Calculated properties

gaseous CF4⁺, doublet, in loosely held pieces, cation of: carbon tetrafluoride / ωB97X-D3(BJ) / stockholder (Hirshfeld) charge on C 0.52 e / least positive fluorine partial atomic charge (Hirshfeld) 0.08 e / highest Hirshfeld charge on any F atom 0.13 e / Hirshfeld spin population on the C atom 0.00 / lowest Hirshfeld spin population on a single F atom 0.00 / maximum Hirshfeld N_α − N_β on one F atom 1
cubic Cu (space group Fm-3m, cubic), (111) cleavage with La replacing Cu atoms at the fracture plane, 4.52 La atoms/nm² (1 per 4 primitive surface cells), charge-neutral supercell, cleaved between atomic layers 2.06 Å apart / r2SCAN+rVV10 on r2SCAN geometries (remark: the same calculation in r2SCAN missed its lab check; the guests by themselves already part the crystal) / segregation energy per La atom from the bulk to the relaxed fracture surface (negative for an embrittler) -2.57 eV / relative change in relaxed work of separation with respect to the pure crystal -50.1 %